First-principles data

Task: estimate the ωB97M-V//r²SCAN+rVV10 result for RuCp2 adsorbed on GaN(0001), with OH on three in four of the top Ga atoms and H2O on the rest (adsorbed without dissociation, 0.95/nm²) (remark: not checked against measurements; the slab has an unscreened polarization field; the surface is metastable, as it has a lower form).
Answer: E_slab+ads − E_slab − E_ads,free -0.61 eV

Task: estimate the r²SCAN+rVV10 result for (2,4-dimethylpentadienyl)(ethylcyclopentadienyl)ruthenium adsorbed on hydroxylated monoclinic HfO2(-111), with 2.3 terminal OH and 2.3 bridging OH per nm² (coverage 0.76 per nm², intact) (remark: not checked against measurements).
Answer: E_slab+ads − E_slab − E_ads,free -1.21 eV

Q: What does r²SCAN+rVV10//rev-vdW-DF2 give for Hacac adsorbed on Mo(111) (Hacac: acetylacetone (enol)) (remark: the same calculation in rev-vdW-DF2 missed its lab check)?
A: The chemisorption or physisorption energy (negative if bound) is -2.89 eV and the formation energy taking CH4(g), H2O(g) and H2(g) as reference states is 3.13 eV.

Q: What does RPBE-D3//r²SCAN+rVV10 give for AlMe2(OiPr) adsorbed on α-quartz SiO2(0001) with 9.7 geminal silanols per nm² (adsorbed without dissociation, 0.70/nm²) (remark: the same calculation in r2SCAN+rVV10 missed its lab check; counts from the monomer, though the vapour can be largely dimers)?
A: The E_slab+ads − E_slab − E_ads,free is -1.19 eV.